Within r2SCAN, Cs2ZnBr4 (Pnma) (+1.5% uniaxial strain along [010], other dimensions held) is found to have a hole mass (harmonic mean over directions) of 1.197 m_e.

Al2S3 (Cc) (-3% biaxial strain in the (001) plane) was studied in PBEsol, where its hole mass (harmonic mean over directions) equals 1.311 m_e, its energy relative to the unstrained cell equals 9.938 meV/atom and its mean in-plane stress, positive in tension equals -2.699 GPa.

SnSi7C8 (Cm) (+1.5% shear strain between [001] and [010]) was studied in LAK, where its hole mass (harmonic mean over directions) equals 0.717 m_e.

Within PBE, MgCdTe2 (R3m) (+1.5% biaxial strain in the (0001) plane, other dimensions held) is found to have a hole mass (harmonic mean over directions) of 0.256 m_e.

monoclinic YAlSc8Ga2N12 (C2/m) was studied in r2SCAN, where its hole mass (harmonic mean over directions) equals 0.356 m_e.

SnSi5C6 (P3m1) (-2% uniaxial strain along [1-100]) was studied in GFN1-xTB (tight binding), where its hole mass (harmonic mean over directions) equals 1.137 m_e, its energy relative to the unstrained cell equals 5.138 meV/atom and its uniaxial stress, positive in tension equals -7.109 GPa.

wurtzite ZnO (P6_3mc) was studied in PW91, where its hole mass (harmonic mean over directions) equals 0.485 m_e. Measurements on it find a hole mass of 0.59 m_e (wurtzite).

Within r2SCAN, rhombohedral Li8TiO6 (R-3) is found to have a hole mass (harmonic mean over directions) of 1.251 m_e.

Within PBEsol, BaPbHf2O6 (P4/mmm) (remark: doubtful) is found to have a hole mass (harmonic mean over directions) of 1.516 m_e.

Within PBEsol, orthorhombic GaAlAsSb (I2_12_12_1) is found to have a hole mass (harmonic mean over directions) of 0.170 m_e, a shear modulus (Hill average) of 34.71 GPa, a Young's modulus (Hill average) of 87.52 GPa, a Poisson's ratio (Hill average) of 0.261 and a Vickers hardness (empirical estimate) of 5.241 GPa.

monoclinic BaSrTi2O6 (Pm) was studied in TPSS (remark: doubtful), where its hole mass (harmonic mean over directions) equals 1.141 m_e.

LiBPbO4 (I-4) was studied in PBE, where its hole mass (harmonic mean over directions) equals 2.761 m_e, its shear modulus (Hill average) equals 34.08 GPa, its Young's modulus (Hill average) equals 88.28 GPa, its elastic constant C11 equals 124.8 GPa and its elastic constant C12 equals 44.54 GPa.

Within WC, hexagonal ordered W0.5Mo0.5Te2 (P-6m2) ((0001) biaxial strain, ε = +1.5%) is found to have a hole mass (harmonic mean over directions) of 1.211 m_e.

Within PBEsol, rutile TiO2 (P42/mnm) (+3% biaxial strain in the (001) plane) is found to have a hole mass (harmonic mean over directions) of 1.722 m_e. Experiment gives unstrained TiO2 (anatase, I41/amd) a hole mass of 0.8 m_e (298 K).

Within PBEsol, monoclinic SrC2N2Se2 (C2/c) (under uniaxial strain of -2.4% in the [001] direction) (remark: doubtful) is found to have a hole mass (harmonic mean over directions) of 2.027 m_e.

K2BiCPO7 (P21/m) was studied in optB88-vdW, where its hole mass (harmonic mean over directions) equals 1.512 m_e.

Within PBEsol, tetragonal La2ScGaO6 (P4/mmm) (remark: doubtful) is found to have a hole mass (harmonic mean over directions) of 0.773 m_e.

A 2D sheet of ordered Hf0.5Zr0.5S2 (uniaxial ΔL/L0 = +2% along the in-plane direction orthogonal to a shortest lattice vector) was studied in PBE, where its hole mass (harmonic mean over directions) equals 0.262 m_e, its energy relative to the unstrained cell equals 3.414 meV/atom and its uniaxial stress, positive in tension equals 1.441 N/m.

Within PBEsol, rhombohedral NaLaO2 (R-3m) is found to have a hole mass (harmonic mean over directions) of 1.237 m_e.

Within r2SCAN, monoclinic LaTaO4 (P2/c) (at the lattice parameters of YTaO4) (remark: doubtful) is found to have a hole mass (harmonic mean over directions) of 1.191 m_e.

cubic Cu8O2SeS (F-43m) ((001) plane strained biaxially by -3%, remaining dimensions unchanged) was studied in rev-vdW-DF2, where its hole mass (harmonic mean over directions) equals 0.293 m_e.

monoclinic WMoSSe3 (Cm) ((100) plane strained biaxially by -2.4%, remaining dimensions unchanged) was studied in PBE+D3(BJ), where its hole mass (harmonic mean over directions) equals 0.986 m_e, its energy relative to the unstrained cell equals 17.92 meV/atom and its mean in-plane stress, positive in tension equals -6.541 GPa.

orthorhombic Zn2CdWO6 (Imm2) was studied in PBEsol (remark: doubtful), where its hole mass (harmonic mean over directions) equals 1.277 m_e.

Sc4InN5 (Immm) was studied in LDA, where its hole mass (harmonic mean over directions) equals 0.466 m_e.